Calculated properties

r2SCAN-D4//ωB97X-D3(BJ) predicts that gaseous Se(SiH3)2 (name: bis(silyl)selenium) (remark: not checked against measurements; the ion is at best metastable) has an adiabatic electron affinity of 0.20 eV and a VDE of the anion of 1.94 eV.

ωB97M-V//ωB97X-D3(BJ) predicts that gaseous GaBr2(C2H4) (name: dibromo(ethylene)gallium) (remark: not checked against measurements) has an adiabatic electron affinity for forming the anion as weakly bound fragments of 2.96 eV.

ωB97M-V//ωB97X-D3(BJ) gives gaseous ZrEtCl2 (name: dichloro(ethyl)zirconium) (remark: not checked against measurements; a ground state's spin is unsure) an adiabatic electron affinity EA_ad (anion undergoes rearrangement) of 1.00 eV and a VDE (rearranged anion) of 1.14 eV.

ωB97M-V//ωB97X-D3(BJ) gives gaseous RuBr(CO)2 (name: bromodicarbonylruthenium) (remark: not checked against measurements; unsure, as CCSD(T) disagrees) an adiabatic electron affinity of 2.56 eV.

ωB97M-V//ωB97X-D3(BJ) predicts that gaseous BMe2(OAc) (name: (acetato)dimethylborane) (remark: not checked against measurements; the ion is at best metastable; a dipole-bound anion wouldn't show in this basis) has an adiabatic electron affinity of -0.37 eV.

ωB97M-V//ωB97X-D3(BJ) gives gaseous Mo(CO)5(PMe3) (name: pentacarbonyl(trimethylphosphine)molybdenum) (remark: not checked against measurements; more diffuse functions might bind the anion more; the ion is at best metastable; a dipole-bound anion wouldn't show in this basis) an adiabatic electron affinity of -0.10 eV.

r2SCAN-D4//ωB97X-D3(BJ) gives gaseous CHF3 (name: trifluoromethane) (remark: not checked against measurements; the ion is at best metastable) an adiabatic electron affinity for forming the anion as weakly bound fragments of -0.75 eV and a VDE of the anionic complex of weakly interacting fragments of 3.13 eV.

r2SCAN-D4//ωB97X-D3(BJ) gives gaseous SiCl2(NH2)2 (name: diaminodichlorosilane) (remark: not checked against measurements; the ion is at best metastable) an adiabatic electron affinity of 0.03 eV and a VDE of the anion of 2.11 eV.

ωB97M-V//ωB97X-D3(BJ) gives gaseous Zr(NEtMe)4 (name: tetrakis(ethylmethylamido)zirconium (TEMAZ)) (remark: not checked against measurements; more diffuse functions might bind the anion more; the ion is at best metastable) an adiabatic electron affinity of -0.32 eV and a VDE of the anion of 0.19 eV.

ωB97M-V//ωB97X-D3(BJ) predicts that gaseous Fe(dmbd) (name: (2,3-dimethylbutadiene)iron) (remark: not checked against measurements; a ground state's spin is unsure; the ion may have a lower form) has an adiabatic electron affinity of 0.48 eV and a VDE of the anion of 0.87 eV.

ωB97M-V//ωB97X-D3(BJ) gives gaseous LaH(vinyl) (name: hydrido(vinyl)lanthanum) (remark: not checked against measurements) an adiabatic electron affinity of 0.66 eV.

B2GP-PLYP-D3(BJ)//ωB97X-D3(BJ) gives gaseous Ni(CO)3(py) (name: tricarbonyl(pyridine)nickel) (remark: not checked against measurements) an adiabatic electron affinity of 0.39 eV and a VDE of the anion of 0.39 eV.